First-principles data

* orthorhombic SnMgCaS₄ [Pnma, orthorhombic]: HSE06 theoretical band gap 3.39 eV
* (100) tetragonal Mo₄Si₇ surface [P4̄c2, tetragonal]: r²SCAN surface energy 1.97 J/m2